Computed values

compound & space group & system & functional & longitudinal speed of sound in a polycrystal [km/s] & transverse speed of sound in a polycrystal [km/s] & elastic Debye temperature [K] \\
\hline
Ba2IrO4 & No. 10 & - & GGA-PBEsol & 4.387 & 2.352 & 294.5 \\
Mo2IrNiSi2 & No. 216 & - & PET-OMat-S (machine-learned potential) & 5.306 & 2.175 & 293.0 \\
Cr2TaMoC4 & No. 10 & - & r2SCAN meta-GGA & 7.643 & 4.563 & 699.4 \\
InAl2B2As5 & No. 1 & P1 ordered phase, 63% dissimilar pairs & MACE-MPA-0 (machine-learned potential) & 4.902 & 2.581 & 314.6 \\